Simulation summary

compound, symmetry, case, theory, result
monoclinic Co7NiSiGe3, "Pm, #6", "Al_Ge defect (site 3 of 3), 1 out of 6", DFT (r2SCAN), electronic density of states near the Fermi level (within about 0.4 eV) 0.713 states/eV per atom; degree of spin polarisation around E_F -39.88 %; M_tot per cell 11.74 μ_B; max. atomic spin moment m_s 1.175 μ_B
tetragonal W2Rh3Zn, "P4/mmm, #123", "W_Zn^{0} defect, 24-atom simulation cell", r²SCAN+SOC, electronic density of states near the Fermi level (within about 0.4 eV) 0.459 states/eV per atom
monoclinic SrRuPb2O6, "P2_1/c, #14", -, DFT (r2SCAN), electronic density of states near the Fermi level (within about 0.4 eV) 0.203 states/eV per atom; degree of spin polarisation around E_F 72.45 %; max. atomic spin moment m_s 1.596 μ_B
trigonal V5Mo, "P-3m1, #164", -, HSEsol, electronic density of states near the Fermi level (within about 0.4 eV) 0.933 states/eV per atom
Mn3FeSi4, R3, "neutral Si vacancy (next to 1 Fe, 6 Mn and 6 Si), 32-atom cell", hybrid DFT (HSE06), electronic density of states near the Fermi level (within about 0.4 eV) 0.286 states/eV per atom; degree of spin polarisation around E_F -19.58 %; M_tot per cell 37.92 μ_B; max. atomic spin moment m_s 3.162 μ_B
triclinic Nb5S2, "P-1, #2", -, TASK, electronic density of states near the Fermi level (within about 0.4 eV) 0.622 states/eV per atom
cubic Ni3CuAl4, "Im-3m, #229", "V_Cu^{0} defect, 32-atom simulation cell", DFT (PBEsol), electronic density of states near the Fermi level (within about 0.4 eV) 0.379 states/eV per atom
trigonal La2AgIn3, "P3m1, #156", -, BEEF-vdW, electronic density of states near the Fermi level (within about 0.4 eV) 0.480 states/eV per atom